Calculated properties

Crystal, Space group, Method, Result
ordered Cu6In0.5Ga0.5Sn, P-6m2, MACE-MPA-0 (machine-learned potential), shear modulus (Hill average) 38.41 GPa; Young's modulus (Hill average) 103.4 GPa; elastic constant C11 159.7 GPa; elastic constant C12 88.50 GPa; elastic constant C13 84.85 GPa; elastic constant C33 176.5 GPa
In12C2PN3, P1, PET-MAD-S 1.6 (machine-learned potential), shear modulus (Hill average) 27.62 GPa; Young's modulus (Hill average) 74.00 GPa; highest zone-centre vibration of the computed cell 467.6 cm⁻¹; energy of mixing from In6CN2 and In6CP2 in the C2/m structure 23.75 meV/atom; Poisson's ratio (Hill average) 0.339; longitudinal speed of sound in a polycrystal 3.918 km/s
CsKLaBiSe4, P2/m, SevenNet-0 (machine-learned potential), shear modulus (Hill average) 12.66 GPa; Young's modulus (Hill average) 33.07 GPa; highest zone-centre vibration of the computed cell 146.2 cm⁻¹; energy of mixing from Cs2LaBiSe4 and K2LaBiSe4 in the P2/m structure 15.73 meV/atom; Poisson's ratio (Hill average) 0.306; longitudinal speed of sound in a polycrystal 3.008 km/s
YSeS, P1, GGA-PBEsol, shear modulus (Hill average) 26.07 GPa; Young's modulus (Hill average) 69.50 GPa; energy of mixing from YS2 and YSe2 in the C2/m structure 22.78 meV/atom; Poisson's ratio (Hill average) 0.333; longitudinal speed of sound in a polycrystal 4.738 km/s; transverse speed of sound in a polycrystal 2.372 km/s